We ran PET-OMAD-S (machine-learned potential) on Cd₂Zn₂S₃Se (P3m1) (ε_biax = -1.5% in the (0001) plane) and found that its lowest optical phonon at the zone centre (negative if imaginary) is 22.80 cm⁻¹.
We ran PBE+D3(BJ) on hcp Ag (ε_biax = -1.5% in the (0001) plane) and found that its lowest optical phonon at the zone centre (negative if imaginary) is 71.59 cm⁻¹.
When MgZn₃O₄ (I-42m) is calculated with rigid-ion Morse (force field), the lowest optical phonon at the zone centre (negative if imaginary) is 171.1 cm⁻¹.
When Li2TaNbO6 (R-3) is calculated with PET-OMat-S (machine-learned potential), the lowest optical phonon at the zone centre (negative if imaginary) is -110.4 cm⁻¹.
When InAlSb₂ (P3m1) is calculated with r2SCAN, the lowest optical phonon at the zone centre (negative if imaginary) is 40.18 cm⁻¹.
When AlN (ε_biax = -0.8% in the (0001) plane) is calculated with SevenNet-l3i5 (machine-learned potential), the lowest optical phonon at the zone centre (negative if imaginary) is 234.0 cm⁻¹.
We ran MACE-MPA-0 (machine-learned potential) on CuPdCo₄Pt₂ (P2/m) and found that its lowest optical phonon at the zone centre (negative if imaginary) is 47.10 cm⁻¹.
When TaTe₂ (P6₃/mmc) is calculated with PBE+D3(BJ), the lowest optical phonon at the zone centre (negative if imaginary) is 28.70 cm⁻¹.
We ran SevenNet-l3i5 (machine-learned potential) on Cr₂HfCN₂ (P3m1) and found that its lowest optical phonon at the zone centre (negative if imaginary) is -175.7 cm⁻¹.
When RuCo₂Si₆ (P-3m1) is calculated with MACE-MPA-0 (machine-learned potential), the lowest optical phonon at the zone centre (negative if imaginary) is 79.82 cm⁻¹.
When rock-salt TiN (Fm-3m) (-1.5% biaxial strain in the (001) plane) is calculated with PBE, the lowest optical phonon at the zone centre (negative if imaginary) is 491.5 cm⁻¹.
When a two-dimensional structure of ReMoTe₄ is calculated with SevenNet-0 (machine-learned potential) (remark: doubtful: it relaxed to a cell whose proportions differ from the given one's by over 8%), the lowest optical phonon at the zone centre (negative if imaginary) is 55.60 cm⁻¹.
We ran PET-OMat-S (machine-learned potential) on MnCoPt₄Al₂ (R-3m) and found that its lowest optical phonon at the zone centre (negative if imaginary) is 31.03 cm⁻¹.
When InN (uniaxially strained by -1.5% along [0001]) is calculated with GFN1-xTB (tight binding), the lowest optical phonon at the zone centre (negative if imaginary) is 66.80 cm⁻¹.
We ran PBEsol on InGa₂As₂Sb (I-4m2) (applied [110]–[001] shear of +1.2%) and found that its lowest optical phonon at the zone centre (negative if imaginary) is 53.10 cm⁻¹.
We ran PET-MAD-S 1.6 (machine-learned potential) on half-Heusler ZrNiSn (F-43m) (-2% biaxial strain in the (001) plane) and found that its lowest optical phonon at the zone centre (negative if imaginary) is 189.1 cm⁻¹.
When Mg₂STe (P3m1) (ε_biax = -2% in the (11-20) plane) is calculated with MACE-MPA-0+D3(BJ) (machine-learned potential), the lowest optical phonon at the zone centre (negative if imaginary) is 60.46 cm⁻¹.
We ran LDA on InGa₂NAs₂ (P3m1) and found that its lowest optical phonon at the zone centre (negative if imaginary) is 38.73 cm⁻¹.
When FePt₂Co (Pmmm) is calculated with PBEsol, the lowest optical phonon at the zone centre (negative if imaginary) is 85.02 cm⁻¹.
We ran MACE-MPA-0 (machine-learned potential) on niccolite (NiAs) (ε_biax = -1% in the (0001) plane) and found that its lowest optical phonon at the zone centre (negative if imaginary) is 101.1 cm⁻¹.
When ZrTaMn (Imma) is calculated with SevenNet-0 (machine-learned potential) (remark: doubtful: it relaxed to a cell whose proportions differ from the given one's by over 8%), the lowest optical phonon at the zone centre (negative if imaginary) is -26.54 cm⁻¹.
When SnPb₃S₄ (Cmmm) (at 2 GPa) is calculated with CHGNet 0.3.0 (machine-learned potential), the lowest optical phonon at the zone centre (negative if imaginary) is -31.86 cm⁻¹.
When Mo₂RhPt (P3m1) is calculated with MACE-MPA-0 (machine-learned potential), the lowest optical phonon at the zone centre (negative if imaginary) is -47.82 cm⁻¹.
When Sr₂YTaO₆ (Amm2) is calculated with SevenNet-0 (machine-learned potential), the lowest optical phonon at the zone centre (negative if imaginary) is 17.82 cm⁻¹.